r2SCAN run on LaCoGe6 [P4/mmm] finished: density = 6.825 g/cm³, mean distance to the nearest neighbour = 2.637 Å, lattice constant a = 4.233 Å, lattice constant c = 8.604 Å, mean distance from the Ge site to its first shell of neighbours = 2.754 Å
SOGGA11 run on monoclinic Au₈Zn₂Tl [No. 12] finished: theoretical band gap = 0.00 eV
r2SCAN+D3(BJ) run on triclinic C₁₆H₁₁N₃ [No. 2], under an applied pressure of 1 GPa (remark: doubtful) finished: mean electron mass = 5.27 m_e
r2SCAN run on wurtzite-stannite Cu₂HgSiSe₄ finished: lattice constant a = 8.047 Å, lattice constant b = 6.806 Å, lattice constant c = 6.592 Å, density = 6.178 g/cm³, mean distance to the nearest neighbour = 2.373 Å; vs lab value: density = 6.248 g/cm³ (wurtz-stannite, 300 K, X-ray)
SCC-DFTB+LJ (tight binding) run on monoclinic C₄H₆ [No. 12], (001) biaxial strain, ε = -2.25% (remark: doubtful) finished: mean electron mass = 3.66 m_e
HSE06+D3 run on C2H8FN4O4P [Cc], -1% uniaxial strain along [001] finished: mean electron mass = 3.15 m_e
mBEEF run on orthorhombic Pd₃Au₄ [No. 71] finished: density of states within about 0.2 eV of the Fermi level = 0.457 states/eV per atom
r2SCAN+D3(BJ) run on rhombohedral BaPbF₆ [No. 148] finished: energy of formation = -3.02 eV/atom
r2SCAN run on trigonal PdAu₅Ga₂Bi₂ [No. 156] finished: density of states within about 0.2 eV of the Fermi level = 0.340 states/eV per atom
HSE06 run on orthorhombic Zr₂Ni₃ [No. 64] finished: bulk modulus = 159 GPa
PBEsol run on hexagonal PuGe₂ [No. 191] (remark: not the ground state) finished: density = 10.66 g/cm³, mean distance to the nearest neighbour = 2.698 Å, lattice constant a = 4.306 Å, mean distance from the Ge site to its 3 nearest neighbours = 2.486 Å; vs lab value: PuGe2 (ThSi2 type, I41/amd): density = 10.98 g/cm³ (X-ray)
r2SCAN run on Sc3RuGa3Ge2 [P-62m] finished: volume = 17.4 Å³/atom
GAM run on tetragonal ZnPd₂In [No. 123] finished: bulk modulus = 108 GPa
PBEsol run on trigonal Yb₂O₂S [No. 164], under an applied pressure of 12 GPa finished: volume = 14.0 Å³/atom
vdW-DF3-opt1 run on monoclinic CuBSSe [No. 9], under an applied pressure of 16 GPa finished: theoretical smallest direct gap = 1.077 eV
PBEsol run on VCu3 [Pm-3m] finished: elastic constant C11 = 190.0 GPa, elastic constant C12 = 136.9 GPa, elastic constant C44 = 79.09 GPa, Poisson's ratio (Hill average) = 0.351, longitudinal speed of sound in a polycrystal = 5.228 km/s, transverse speed of sound in a polycrystal = 2.504 km/s